First-principles data

| Formula | Space group | System | Theory | Remark | Result |
|---|---|---|---|---|---|
| monoclinic PtP2S6 | C2, #5 | N(S), Wyckoff position 4c at (0.24, -0.0, 0.76) | r²SCAN+rVV10 with HSE06 band edges | further charges may be stable | emission width at 300 K (hole capture at charge -1) 0.28 eV |
| cubic yttrium scandium oxide Y3ScO6 | Ia-3, #206 | Mg(Y) | r²SCAN with HSE06 band edges | further charges may be stable | emission width at 300 K (electron capture at charge 0) 0.65 eV |